Simulation summary

Ge2SnTiO6 (space group P4mm) by DFT (PBEsol) (remark: without LO-TO splitting) -> maximum zone-center phonon frequency (no LO-TO splitting) 868 cm^-1